Computed values

When BaNiSn$_2$ in Cmmm is calculated with r²SCAN, the Im ε$_{inter}$ at ħω = 0.5 eV is 23, the Im ε$_{inter}$ at ħω = 0.75 eV is 26, the Im ε$_{inter}$ at ħω = 1 eV is 21, the Im ε$_{inter}$ at ħω = 1.25 eV is 16, the Im ε$_{inter}$ at ħω = 1.5 eV is 19 and the Im ε$_{inter}$ at ħω = 2 eV is 12.
We ran r²SCAN on LaMg$_4$Al$_2$ in Cmmm and found that its Im ε$_{inter}$ at ħω = 3 eV is 12 and its Im ε$_{inter}$ at ħω = 5 eV is 3.4.
When SrPdAs$_2$ in Cmcm is calculated with r²SCAN, the Im ε$_{inter}$ at ħω = 0.5 eV is 65, the Im ε$_{inter}$ at ħω = 0.75 eV is 38, the Im ε$_{inter}$ at ħω = 1 eV is 26, the Im ε$_{inter}$ at ħω = 1.25 eV is 16, the Im ε$_{inter}$ at ħω = 1.5 eV is 11 and the Im ε$_{inter}$ at ħω = 2 eV is 8.8.
We ran r2SCAN+rVV10 on HfTeSe in P3m1 and found that its Im ε$_{inter}$ at ħω = 3 eV is 3.8 and its Im ε$_{inter}$ at ħω = 5 eV is 8.7.
When AgSn in P21/m is calculated with r²SCAN, the Im ε$_{inter}$ at ħω = 3 eV is 10 and the Im ε$_{inter}$ at ħω = 5 eV is 3.5.
We ran r²SCAN on Ru$_2$MnSi in P4/mmm and found that its Im ε$_{inter}$ at ħω = 0.5 eV is 31, its Im ε$_{inter}$ at ħω = 0.75 eV is 35, its Im ε$_{inter}$ at ħω = 1 eV is 22, its Im ε$_{inter}$ at ħω = 1.25 eV is 19, its Im ε$_{inter}$ at ħω = 1.5 eV is 27 and its Im ε$_{inter}$ at ħω = 2 eV is 23.
We ran r²SCAN on V$_2$Ni$_3$Pt$_4$ in C2/m and found that its Im ε$_{inter}$ at ħω = 0.5 eV is 79, its Im ε$_{inter}$ at ħω = 0.75 eV is 60, its Im ε$_{inter}$ at ħω = 1 eV is 54, its Im ε$_{inter}$ at ħω = 1.25 eV is 56, its Im ε$_{inter}$ at ħω = 1.5 eV is 52 and its Im ε$_{inter}$ at ħω = 2 eV is 63.
When Sc2GaSn in P21/m is calculated with r²SCAN, the Im ε$_{inter}$ at ħω = 3 eV is 11 and the Im ε$_{inter}$ at ħω = 5 eV is 11.